DFT results

According to r2SCAN + transition-state theory, a H2 molecule at an interstitial site in amorphous InGaZnO with an In:Ga:Zn ratio of 2:2:1 (mean over sites beside voids) (remark: a learned potential made the glass; not checked against measurements) has a log₁₀(k/s⁻¹) of the lowest-barrier H2 migration hop at 100 °C, q = 0 of 4.0, a log₁₀(k/s⁻¹) of the lowest-barrier H2 migration hop at 250 °C, q = 0 of 6.5 and a log₁₀(k/s⁻¹) of the lowest-barrier H2 migration hop at 400 °C, q = 0 of 7.8.